Simulation summary

Compound; Symmetry; Theory; Result
cubic NaBaCdBi; F-43m, No. 216; PBEsol; electron effective mass m* 0.14 m_0
Pr2MnIr2; C2/m; PBEsol; average volume per atom 19.7 A^3/atom